Computed values

unsupported 8-cation-layer (101) slab cleaved from ferroelectric o-Hf$_{0.5}$Zr$_{0.5}$O$_{2}$ (Pca21), polar c axis, alternating Hf and Zr planes, 1×2 supercell, 3 OH⁻ adsorbed on the positive surface and 3 H⁺ on the negative surface per 74 Å² cell by r2SCAN+rVV10 (remark: not checked against measurements; includes the effect of the field from its faces' net charge) → slab energy in excess of the bulk crystal and free H$_{2}$O at 0 K, divided by the total area of both surfaces 1.330 J m⁻², formation energy relative to monoclinic P21/c bulk and gas-phase H$_{2}$O at 0 K 420.7 meV per cation, total-energy change per pair of compensating surface charges, relative to the bare film, with H$_{2}$O consumed (negative if favored) -2.685 eV
unsupported 8-cation-layer (101) slab cleaved from ferroelectric o-ZrO$_{2}$ (Pca21), polar c axis, 1 O replaced by 2 F apiece on each surface per 37 Å² cell, faces labeled by the as-cut polarization by r2SCAN+rVV10 (remark: not checked against measurements; the film left that phase as it relaxed, and what it became depends on the search) → surface excess energy per unit area, averaged over the top and bottom surfaces and referenced to the crystal and free HF and H$_{2}$O at 0 K 0.525 J m⁻², energy with respect to the bulk monoclinic (P21/c) phase and isolated HF and H$_{2}$O molecules at 0 K 186.6 meV per cation, ΔE$_{rxn}$ per O exchanged for 2 F (clean-slab reference, HF consumed, H$_{2}$O formed, negative if favored) -3.746 eV, vacuum level of the positively polarized surface relative to the negatively polarized surface 0.00 eV
a free-standing (111) film of 5 cation layers cut from non-polar orthorhombic (Pbcn) HfO2, indexed on a 4.9 × 5.7 × 5.2 Å cell, at -3% biaxial strain, bare by PBEsol in Quantum ESPRESSO on r2SCAN+rVV10 geometries (remark: not checked against measurements; the film left that phase as it relaxed, and what it became depends on the search) → (E$_{slab}$ − N·E$_{bulk}$)/(2A), with E$_{bulk}$ at the same strain as the slab 1.114 J m⁻²